Calculated properties

compound	case	theory	mean Mg-C bond length [Å]	mean Mg-O bond length [Å]	mean bridged Mg-Mg distance [Å]	shortest intermolecular H-H contact [Å]	shortest intermolecular C-H contact [Å]	shortest intermolecular O-H contact [Å]
solid Mg4(OiPr)4(Me)4	molecular crystal, space group P2/c, Z = 2 in the primitive cell	rev-vdW-DF2	2.116	2.068	3.042	2.22	2.82	2.79